Within LAK on r2SCAN geometries, a Zn atom (neighbours O at 1.92, 1.96 and 1.97 Å; H at 1.72 Å; nearest metal In at 3.05 Å; 1.72 Å from the defect) at interstitial H (charge -1; as H on metal; nearest metals Zn at 1.7 Å, In at 1.8 Å, Zn at 3.0 Å, In at 3.2 Å and In at 3.3 Å) in non-crystalline In-Zn oxide of metal composition In:Zn = 2:1 (remark: such values missed their lab check; a learned potential made the glass; usually not the lowest form at this charge) is found to have a ⁶⁷Zn quadrupolar coupling constant C_Q of -19.8 MHz and an electric-field-gradient (EFG) asymmetry η of 0.66.
Within r2SCAN with semicore states, a Zn atom (bonded to 4 O at 1.96 to 2.05 Å) in amorphous In-Ga-Zn oxide (In:Ga:Zn = 1:1:2) (defect-free, quenched sample 5) (remark: such values missed their lab check; a learned potential made the glass) is found to have a ⁶⁷Zn quadrupolar coupling constant C_Q of 24.5 MHz.
Within B3LYP-D4/C-PCM, the third transition state in the aqueous cleavage of the Si-N bond of SiF3-N(SiH3)2 (a cluster model of silicon nitride) by HF with acetic acid (3 further explicit waters, etchant at 1 mol/L, its parts already together, associative path; at this point: Si-O forms) is found to have a Si–N distance to the leaving group of 1.955 angstrom, an abs(ν_imag) of 62 1/cm, a length of the partially formed Si-O bond of 3.154 angstrom and a ∠(forming bond, bond to LG) of 91 degrees.
Within r2SCAN+rVV10, H2O adsorbed on a full inhibitor layer of acetylacetone (enol) (bound by Hacac → C5H7O2* + ½ H2; 3.4 per nm²) on clean (100)-oriented TiN surface (surface cell area 1.78 nm²) (remark: this method missed its lab check on layers' densities and losses) is found to have an energy of molecular adsorption, with negative values meaning bound of -1.17 eV.
Within harmonic transition-state theory on rev-vdW-DF2, the step Al(N(CH3)2)Cl2* → AlCl2* + N(CH3)2* on the Al/Co-terminated CoAl(110) surface (remark: this method missed its lab check on barriers) is found to have a lg(k_fwd/s⁻¹) at 200 °C of 7.7, a lg(k_fwd/s⁻¹) at 300 °C of 8.5, a lg(k_fwd/s⁻¹) at 400 °C of 9.1, a log10 of the site-normalized backward rate constant in s⁻¹ at unit coverages, 300 °C of 10.0 and a log10 of the reactive uptake coefficient per gas-surface collision at T = 300 °C of 0.0.
H segregant at the N-terminated Mo(110)/WC-type TaN(0001) coincidence interface (1 solute per 1.05 nm², 15:14 surface unit cell match, twist angle 0.4°, TaN strain 1.4% and -0.7%) was studied in RPBE (remark: not checked against measurements; an idealized interface, with no sites tried inside the TaN), where its solute trapping energy at the most stable trap site relative to an interstitial site in bulk Mo, negative if trapped equals -0.77 eV.
An In atom (bonded to 5 O at 2.09 to 2.16 Å) in InGaZnO4 (amorphous, low density, 4.75 g/cm³) (pristine, quenched model 6) was studied in HSE06 on r2SCAN geometries (remark: such values missed their lab check, which had only other elements; a learned potential made the glass), where its ¹¹⁵In NMR quadrupolar coupling parameter C_Q equals 215 MHz.
Substitutional Ta on the Ge site in tetragonal GeO2 was studied in r2SCAN, where its unpaired electron count at charge +1 equals 0.0 and its unpaired electron count at charge 0 equals 1.
A surface O atom (bonded to 2 H and 2 Al; donating 3 H bonds to O, donating an H bond to S; level with the adsorbate-free surface's top heavy atom) beside reacted MeSO3H (split into CH3O3S (with no bond to the surface) and H (on O)) on hydroxyl-terminated α-Al2O3(0001) at a bridging OH coverage of 15.3 nm⁻² (surface coverage 0.73 nm⁻²) was studied in PBEsol ΔSCF on r2SCAN+rVV10 geometries (remark: its lab check passed, but had no case like this; other products may be lower), where its O 1s core-level binding energy (CLBE, from the surface's pre-adsorption vacuum level, aligned to one measured peak) equals 537.51 eV and its oxygen 1s core-electron binding energy shift (ΔCEBE) from the same level in the substrate equals 3.16 eV.
Within ωB97M-V//r2SCAN+rVV10, the reaction La* + AlCl3(g) → [1 Al in La's place]* + LaCl3(g) at a top La atom (originally bonded to 6 O) on La2O3(0001) (hexagonal, bare surface) (1.20 nm² supercell) (remark: not checked against measurements) is found to have a calculated reaction energy of the conversion reaction of 0.96 eV.
Within ωB97M-V//ωB97X-D3(BJ), the gas-phase dissociative ionization e⁻ + MoCp(OH)2 → MoCp(OH)⁺ + OH + 2 e⁻ (remark: not checked against measurements; a ground state's spin is unsure) is found to have an E_th (thermochemical, 0 K) of 9.95 eV.
Within PBE0-D3(BJ)//ωB97X-D3(BJ), the gas-phase dissociative ionization e⁻ + Mo(CO)5(CNMe) → Mo(CO)4(CNMe)⁺ + CO + 2 e⁻ (CNMe: methyl isocyanide) (remark: not checked against measurements) is found to have an E_th (thermochemical, 0 K) of 9.18 eV.
wurtzite AlN with La on 16.7% of the cation sites ((0001) film at +2% biaxial strain, one quasi-random Al40La8N48 cell, single domain) was studied in PBEsol (remark: not checked against measurements), where its e33 equals 1.68 C/m2, its e31 equals -0.55 C/m2, its e15 equals -0.45 C/m2 and its e31,eff of a substrate-clamped thin film equals -1.20 C/m2.
Within ωB97M-V/SMD//B3LYP-D4, the wet-etch step in which aqueous H3PO4 breaks the Si-O bond of SiH(OH)2-OSiH3 (a cluster representing HSQ) (microsolvated by 3 extra waters, 1 mol/L etchant, associative route) (remark: this method missed its lab check) is found to have a ΔE_el(separated reactants → product complex) of -38.5 kJ mol⁻¹.
Sb on Si's site next to interstitial Cl in diamond cubic Si [Fd-3m] (net spin 1 μB at charge +1 and 0 μB at charge 0, in a metastable form at charge 0) was studied in DD-r2SCAN (remark: one charge is never the lowest (negative U); the pair isn't bound at some charges; other motions may carry the capture; one vibration describes it poorly; such barriers missed their lab check, and real ones can be far lower), where its Marcus barrier height for hole trapping at the defect with charge 0 equals 0.27 eV.
Within ωB97M(2)//PBE0-D3(BJ), the gas-phase reaction Ni(dmamp)2 + HF → NiF(dmamp) + Hdmamp (dmamp: 1-dimethylamino-2-methyl-2-propoxo) (remark: not checked against measurements; the saddle lies below the separated products; far from the other functionals; a ground state's spin is unsure; the reactants first form a complex; the products need a change of spin; the barrier from the reactants' complex may be much higher) is found to have a single-step enthalpy of the transition state relative to separated reactants at 298 K of 11.4 kJ mol⁻¹.